First-principles data

| Formula | Symmetry | Case | Functional | Remark | Result |
|---|---|---|---|---|---|
| LaSc2RuO6 | R3 | Zr substituting for Sc (site 2 of 2), 25% Zr | r²SCAN | - | net spin moment of the cell 1 μB; largest spin moment on one atom 0.573 μB |
| beta-MgCl2 | P-3m1, trigonal | magnesium-site gold (Au(Mg)), site fraction 1/9 | LDA | - | net spin moment of the cell 0.989 μB; largest spin moment on one atom 0.419 μB |
| baddeleyite (ZrO2) | - | neutral zirconium vacancy (V(Zr)), supercell of 24 atoms | PBEsol | - | net spin moment of the cell 4 μB; largest spin moment on one atom 0.713 μB |
| tetragonal SrC2 | I4/mmm, tetragonal | strontium-site yttrium (Y(Sr)), site fraction 1/8 | r²SCAN+rVV10 | doubtful: the moment doesn't fit the electron count, so bands are partly filled on this k-mesh | net spin moment of the cell 0.547 μB; largest spin moment on one atom 0.037 μB |
| Mo2SSeTe2 | P3m1, trigonal | neutral tellurium vacancy (V(Te)) (site 2 of 2), supercell of 24 atoms | PBE+D3(BJ) | doubtful | net spin moment of the cell 0.125 μB; largest spin moment on one atom 0.033 μB |
| gamma-Si3N4 | - | silicon-site indium (In(Si)) (6-fold site), site fraction 1/12 | HSEsol | doubtful | net spin moment of the cell 0.247 μB; largest spin moment on one atom 0.047 μB |
| TiZr2HfO8 | I-4, tetragonal | neutral zirconium vacancy (V(Zr)) (4-fold site), supercell of 24 atoms | LDA | - | net spin moment of the cell 4 μB; largest spin moment on one atom 0.295 μB |
| ThHfSi2O8 | I-4m2, tetragonal | oxygen-site phosphorus (P(O)) (site 1 of 2), site fraction 1/24 | LDA | - | net spin moment of the cell 1 μB; largest spin moment on one atom 0.297 μB |
| AlGaCu2O4 | C2/m, monoclinic | aluminum-site cadmium (Cd(Al)), +2.4% (10-10) epitaxial strain, dopant fraction 1/4 | PBEsol | - | net spin moment of the cell 1 μB; largest spin moment on one atom 0.082 μB |
| SnPbSc2O6 | R3, rhombohedral | scandium-site manganese (Mn(Sc)) (site 1 of 2), site fraction 1/6 | vdW-DF2 | - | net spin moment of the cell 4 μB; largest spin moment on one atom 3.506 μB |
| Ag3IBr2 | P-3m1, trigonal | neutral silver vacancy (V(Ag)) (next to 6 Br), supercell of 24 atoms | HSE06 | doubtful | net spin moment of the cell 1 μB |
| SnC | P63mc, hexagonal | neutral carbon vacancy (V(C)) (site 1 of 2), supercell of 32 atoms | HSE06 | doubtful | net spin moment of the cell 0.500 μB; largest spin moment on one atom 0.122 μB |
| Al5PAs3Sb | R3m, rhombohedral | arsenic-site tin (Sn(As)) (site 1 of 3), site fraction 1/12 | r²SCAN | doubtful | net spin moment of the cell 0.111 μB; largest spin moment on one atom 0.015 μB |
| stishovite (SiO2) | P42/mnm, tetragonal | neutral silicon vacancy (V(Si)), supercell of 24 atoms | PBE | doubtful: the moment doesn't fit the electron count, so bands are partly filled on this k-mesh | net spin moment of the cell 3.412 μB; largest spin moment on one atom 0.526 μB |
| InGa5N6 | P3m1, trigonal | neutral nitrogen vacancy (V(N)) (site 2 of 6), supercell of 48 atoms | PBE | doubtful | net spin moment of the cell 0.375 μB; largest spin moment on one atom 0.020 μB |
| O3-type CrNaS2 | - | sulfur-site bromine (Br(S)), site fraction 1/14 | r²SCAN+rVV10 | - | net spin moment of the cell 22 μB; largest spin moment on one atom 2.995 μB |
| diamond cubic Si | - | substitutional bismuth atom (Bi(Si)), site fraction 1/32 | TPSS | doubtful | net spin moment of the cell 0.259 μB; largest spin moment on one atom 0.006 μB |
| calcite-type LuBO3 | - | oxygen-site chlorine (Cl(O)), 5.56% Cl substitution | PBEsol | - | net spin moment of the cell 1 μB |
| Mg6CdZnO8 | P4/mmm | As substituting for O (next to 6 Mg), 1 in 16 | PBEsol | - | net spin moment of the cell 0.988 μB; largest spin moment on one atom 0.259 μB |
| thortveitite (Sc2Si2O7) | C2/m, monoclinic | silicon-site antimony (Sb(Si)), site fraction 1/6 | PBEsol | - | net spin moment of the cell 0.999 μB; largest spin moment on one atom 0.197 μB |
| TiSiO4 | F-43m, cubic | titanium-site bismuth (Bi(Ti)), site fraction 1/4 | revPBE | - | net spin moment of the cell 1 μB; largest spin moment on one atom 0.186 μB |
| GeO2 | I41/amd, tetragonal | germanium-site silver (Ag(Ge)), site fraction 1/10 | revPBE+D3(BJ) | - | net spin moment of the cell 1 μB; largest spin moment on one atom 0.315 μB |
| TiZrS2Se2 | P3m1, trigonal | selenium-site arsenic (As(Se)) (next to 3 Ti), 12.5% As substitution | LDA | doubtful | net spin moment of the cell 0.000 μB; largest spin moment on one atom 0.000 μB |
| GeSiO4 | I-4, tetragonal | silicon-site indium (In(Si)), +2.25% (001) epitaxial strain, dopant fraction 1/4 | PBE | - | net spin moment of the cell 1 μB; largest spin moment on one atom 0.150 μB |